{"formula": "CdTe (F-43m) with Sb on 3.12% of the Te sites (4.5×10²⁰ cm⁻³)", "case": "periodic array of neutral dopants, at the undoped r2SCAN+rVV10 lattice, no spin-orbit coupling", "xc": "LAK on r2SCAN geometries", "remark": "not checked against measurements", "impurity scattering potential for holes (rms matrix element times cell volume) at q = 0.48 Å⁻¹ and 0.18 eV from the valence band edge [eV Å³]": 150}
{"formula": "cadmium-doped GaP (F-43m) with a dopant concentration of 7.7×10²⁰ atoms/cm³ (3.12% of the gallium replaced)", "case": "without spin-orbit coupling, periodic arrangement of neutral dopant atoms, undoped bulk r2SCAN cell dimensions", "xc": "TASK on r2SCAN geometries", "remark": "not checked against measurements", "impurity scattering potential for holes (rms matrix element times cell volume) at q = 0.58 Å⁻¹ and 0.27 eV from the valence band edge [eV Å³]": 87}
{"formula": "heavily Mg-doped GaAlAs2 (P-4m2) with 3.12% substitution on the Al sublattice (3.4×10²⁰ cm⁻³)", "case": "chemically ordered alloy, periodic neutral impurities, r2SCAN lattice of the undoped host, spin-orbit coupling neglected", "xc": "LAK on r2SCAN geometries", "remark": "not checked against measurements", "impurity scattering potential for holes (rms matrix element times cell volume) at q = 0.48 Å⁻¹ and 0.17 eV from the valence band edge [eV Å³]": 42}
{"formula": "InAlP2 in the P-4m2 structure with 12.5% Zn occupancy of the Al sublattice (1.4×10²¹ cm⁻³)", "case": "chemically ordered alloy, periodic neutral impurities, r2SCAN lattice of the undoped host, spin-orbit coupling neglected", "xc": "HSE06 on r2SCAN geometries", "remark": "not checked against measurements", "impurity scattering potential for holes (rms matrix element times cell volume) at q = 0.78 Å⁻¹ and 0.21 eV from the valence band edge [eV Å³]": 58}
{"formula": "magnesium-doped InSb (F-43m) with a dopant concentration of 4.5×10²⁰ atoms/cm³ (3.12% of the indium replaced)", "case": "ordered neutral dopants, r2SCAN+rVV10 lattice parameters of the pristine host, spin-orbit coupling neglected", "xc": "HSE06 on r2SCAN geometries", "remark": "not checked against measurements", "impurity scattering potential for holes (rms matrix element times cell volume) at q = 0.48 Å⁻¹ and 0.25 eV from the valence band edge [eV Å³]": 21}
{"formula": "lithium-doped CdTe (F-43m) with a dopant concentration of 2.3×10²⁰ atoms/cm³ (1.56% of the cadmium replaced)", "case": "ordered neutral dopants, r2SCAN+rVV10 lattice parameters of the pristine host, spin-orbit coupling neglected", "xc": "LAK on r2SCAN geometries", "remark": "not checked against measurements", "impurity scattering potential for holes (rms matrix element times cell volume) at q = 0.42 Å⁻¹ and 0.12 eV from the valence band edge [eV Å³]": 26}
{"formula": "BP (F-43m) with 3.12% of the P atoms replaced by Ge (1.3×10²¹ cm⁻³)", "case": "without spin-orbit coupling, periodic arrangement of neutral dopant atoms, undoped bulk r2SCAN cell dimensions", "xc": "TASK on r2SCAN geometries", "remark": "not checked against measurements", "impurity scattering potential for holes (rms matrix element times cell volume) at q = 0.69 Å⁻¹ and 0.43 eV from the valence band edge [eV Å³]": 76}
{"formula": "lithium-doped CdTe (F-43m) with a dopant concentration of 4.5×10²⁰ atoms/cm³ (3.12% of the cadmium replaced)", "case": "ordered neutral dopants, r2SCAN+rVV10 lattice parameters of the pristine host, spin-orbit coupling neglected", "xc": "TASK on r2SCAN geometries", "remark": "not checked against measurements", "impurity scattering potential for holes (rms matrix element times cell volume) at q = 0.48 Å⁻¹ and 0.18 eV from the valence band edge [eV Å³]": 20}
{"formula": "beryllium-doped BAs (F-43m) with a dopant concentration of 5.7×10²⁰ atoms/cm³ (1.56% of the boron replaced)", "case": "without spin-orbit coupling, periodic arrangement of neutral dopant atoms, undoped bulk r2SCAN cell dimensions", "xc": "r2SCAN meta-GGA", "remark": "not checked against measurements", "impurity scattering potential for holes (rms matrix element times cell volume) at q = 0.57 Å⁻¹ and 0.35 eV from the valence band edge [eV Å³]": 31}
{"formula": "heavily Cd-doped InAlP2 (P-4m2) with 6.25% substitution on the In sublattice (6.8×10²⁰ cm⁻³)", "case": "chemically ordered alloy, periodic neutral impurities, r2SCAN lattice of the undoped host, spin-orbit coupling neglected", "xc": "LAK on r2SCAN geometries", "remark": "not checked against measurements", "impurity scattering potential for holes (rms matrix element times cell volume) at q = 0.55 Å⁻¹ and 0.19 eV from the valence band edge [eV Å³]": 82}
{"formula": "GaP (F-43m) with Zn on 6.25% of the Ga sites (1.5×10²¹ cm⁻³)", "case": "periodic array of neutral dopants, at the undoped r2SCAN lattice, no spin-orbit coupling", "xc": "TASK on r2SCAN geometries", "remark": "not checked against measurements", "impurity scattering potential for holes (rms matrix element times cell volume) at q = 0.81 Å⁻¹ and 0.29 eV from the valence band edge [eV Å³]": 67}